First-principles data

We ran DD-PBE0 on HSE06 geometries on F on O's site next to a vacancy of O in monoclinic HfO2 (P21/c) (charge 0, spin 1/2, on the O site with 4 Hf at a mean 2.20 Å and the O site with 3 Hf at a mean 2.08 Å, about C1 symmetry, nucleus: Hf with 6 O at 2.04 to 2.25 Å, 3.29 Å from the atom with the most spin) (remark: hardly checked against measurements for such a metal; the orbital term is left out, and may be large; the isotropic part lacks core polarization) and found that its isotropic hyperfine coupling constant of ¹⁷⁷Hf is 43.3 MHz and its b(¹⁷⁷Hf) in A∥ = a + 2b is 4.78 MHz.